tetragonal VHfCN in #109 / DFT (r2SCAN) / enthalpy of formation: -1.11 eV per atom
rhombohedral Ti6WO12 in #148 / DFT (LDA) (remark: doubtful: it includes the strain energy of another functional's geometry) / enthalpy of formation: -3.28 eV per atom
CaMg4Ge3 in P4/mmm / DFT-PBEsol / enthalpy of formation: -0.37 eV per atom
orthorhombic NbW2MoSi8 in #65 / PET-OMat-S (machine-learned potential) / enthalpy of formation: -0.40 eV per atom
monoclinic Ba2LuZrO6 in #12 / MS-B86bl (remark: doubtful: it includes the strain energy of another functional's geometry) / enthalpy of formation: -2.93 eV per atom
Ba2Ca2Au4As3P in Cm / DFT-PBEsol / enthalpy of formation: -0.92 eV per atom
trigonal TeAsI in #156 / rVV10 / enthalpy of formation: -0.31 eV per atom
hexagonal HgAlSe in #187 / DFT-PBEsol / enthalpy of formation: -0.36 eV per atom
monoclinic Ag2ZnSnSTe3 in #8 / hybrid DFT (HSE06) (remark: doubtful: it includes the strain energy of another functional's geometry) / enthalpy of formation: -0.34 eV per atom
Sn2BiSbS5 in R3m / hybrid DFT (HSE06) (remark: doubtful: it includes the strain energy of another functional's geometry) / enthalpy of formation: -0.25 eV per atom
hexagonal TiPtGe in #187 / AM05 / enthalpy of formation: -0.82 eV per atom
orthorhombic Ti2TaCN2 in #44 / DFT-PBEsol / enthalpy of formation: -1.45 eV per atom
orthorhombic Sc4AsSb3 in #65 / MACE-MPA-0 (machine-learned potential) / enthalpy of formation: -1.02 eV per atom
Os2N in P63/mmc / PET-OMat-S (machine-learned potential) / enthalpy of formation: 0.68 eV per atom
trigonal AlSiTe3 in #162 / rVV10 / enthalpy of formation: -0.22 eV per atom
orthorhombic TaMo3Ru4Au4 in #44 / r²SCAN+SOC (remark: doubtful: it includes the strain energy of another functional's geometry) / enthalpy of formation: 0.11 eV per atom
orthorhombic Zn2Cd2SSe2Te in #38 / DFT-PBEsol / enthalpy of formation: -0.54 eV per atom
tetragonal Ca2GaSn in #123 / DFT (r2SCAN) / enthalpy of formation: -0.57 eV per atom
tetragonal Sr2GaO4 in #139 / rMS-RPBEl / enthalpy of formation: -2.05 eV per atom
hexagonal SrPdNi4 in #187 / MS-PBEl (remark: doubtful: it includes the strain energy of another functional's geometry) / enthalpy of formation: -0.02 eV per atom
rhombohedral Mg2SnGeSe6 in #146 / LAK (remark: doubtful: it includes the strain energy of another functional's geometry) / enthalpy of formation: -0.58 eV per atom
MgMoO4 in Cmcm / DFT (r2SCAN) / enthalpy of formation: -2.53 eV per atom [measured: MgMoO4 (monoclinic, C2/m): formation enthalpy -1400.4 kJ/mol (298 K)]
tetragonal Ag2CdSiS4 in #121 / DFT (LDA) (remark: doubtful: it includes the strain energy of another functional's geometry) / enthalpy of formation: -0.48 eV per atom
rhombohedral Li3VS3Se in #160 / r²SCAN+SOC / enthalpy of formation: -1.24 eV per atom